MnFeS2 (space group P-4m2)
functional: HSE06
calculated band gap Eg: 2.4 eV

V6Cr5Mn (space group Immm, no. 71)
functional: r2SCAN
remark: metallic, and in good metals electrons carry most of the heat
Pugh ratio (K/G): 2.07
longitudinal wave speed cL: 5.64 km/s
transverse speed of sound: 3.06 km/s
vm: 3.42 km/s
Debye temperature θD: 436 K
minimum lattice contribution to the thermal conductivity: 1.2 W/m·K

ScCoNiSn (space group F-43m, no. 216)
functional: r2SCAN
wavelength at the reflectance minimum: 430 nm
reflectance at the dip: 40 %

Y6BiTe5 (space group C2/m, no. 12)
functional: r2SCAN+rVV10
interband ε2 averaged over 800–2500 nm: 3.0